| Formula | System | Method | Remark | Thermochemical onset at 0 K [eV] |
|---|---|---|---|---|
| dissociative electron ionisation of an isolated InCl$_{2}$I molecule giving neutral InClI, Cl⁺ and 2 outgoing electrons | - | B2GP-PLYP-D3(BJ)//ωB97X-D3(BJ) | not checked against measurements | 16.44 |
| gas-phase DI channel e⁻ + SnCl$_{2}$ → 2e⁻ + SnCl⁺ + Cl | - | r²SCAN-D4//ωB97X-D3(BJ) | not checked against measurements | 11.21 |
| gas-phase dissociative electron attachment e⁻ + SiH2(NMe2) → SiH2⁻ + NMe2 | - | r²SCAN-D4//ωB97X-D3(BJ) | not checked against measurements | 1.72 |
| gas-phase electron-impact dissociative ionization IF + e⁻ → I⁺ + F + 2e⁻ | - | r²SCAN-D4//ωB97X-D3(BJ) | not checked against measurements | 13.07 |
| the gas-phase ion-pair formation e⁻ + Hacnac → CH3C(O)CHC(CH3)NH⁻ + CH3⁺ + e⁻ | parent molecule: 4-methylamino-3-penten-2-one | ωB97M-V//ωB97X-D3(BJ) | not checked against measurements | 10.76 |
| dissociative electron ionisation of an isolated ScHCl$_{2}$ molecule giving neutral ScCl$_{2}$, H⁺ and 2 outgoing electrons | - | CCSD(T)//ωB97X-D3(BJ) | not checked against measurements | 16.87 |
| gas-phase electron-impact dissociative ionization NbS + e⁻ → Nb⁺ + S + 2e⁻ | - | PBE0-D3(BJ)//ωB97X-D3(BJ) | not checked against measurements; an atom's spin-orbit lowering may be too small | 12.15 |
| dissociative electron ionisation of an isolated GaI$_{3}$ molecule giving neutral GaI$_{2}$, I⁺ and 2 outgoing electrons | - | PBE0-D3(BJ)//ωB97X-D3(BJ) | not checked against measurements | 13.13 |
| the gas-phase dissociative electron attachment e⁻ + Hdmap → CH2NMe2⁻ + CH3CHOH | parent molecule: 1-dimethylamino-2-propanol | ωB97M-V//ωB97X-D3(BJ) | not checked against measurements | 3.67 |
| the gas-phase ion-pair formation e⁻ + AlMe2Et → AlMeEt⁺ + CH3⁻ + e⁻ | - | PBE0-D3(BJ)//ωB97X-D3(BJ) | not checked against measurements | 9.57 |
| gas-phase dipolar dissociation e⁻ + SnBr → Sn⁺ + Br⁻ + e⁻ | - | CCSD(T)//ωB97X-D3(BJ) | not checked against measurements | 7.15 |
| gas-phase dissociative ionization e⁻ + 1-C4H8 → CH3CH2CHCH⁺ (rearranged) + H + 2 e⁻ | parent molecule: 1-butene | PBE0-D3(BJ)//ωB97X-D3(BJ) | - | 11.74 |